DFT results

Formula  Space group  Functional  ΔH_f [eV per atom]
Ru₂SiGe₃  P3m1  r2SCAN meta-GGA  0.2